Calculated properties

At the r2SCAN level, intermetallic Hf<sub>2</sub>Zr<sub>7</sub>Rh<sub>2</sub> [C2/m, no. 12] shows a per-atom electron population of the occupied Hf(5d) states of 3.0, an occupied Hf 5d band center relative to the Fermi level of -2.23 eV, a per-atom electron population of the occupied Zr(4d) states of 3.1, an occupied Zr 4d band center relative to the Fermi level of -1.37 eV, a per-atom electron population of the occupied Rh(4d) states of 8.3 and an occupied Rh 4d band center relative to the Fermi level of -3.35 eV.
At the r²SCAN+rVV10 level, CaZn<sub>2</sub>Sb<sub>2</sub> (calcium zinc antimonide) [P-3m1, no. 164] shows a per-atom electron population of the occupied Zn(3d) states of 10, a band center ε_3d − E<sub>VBM</sub> of occupied Zn states of -7.86 eV, a per-atom electron population of the occupied Sb(5s) states of 1.8, a band center ε_5s − E<sub>VBM</sub> of occupied Sb states of -9.86 eV, a per-atom electron population of the occupied Sb(5p) states of 4.8 and a band center ε_5p − E<sub>VBM</sub> of occupied Sb states of -2.92 eV.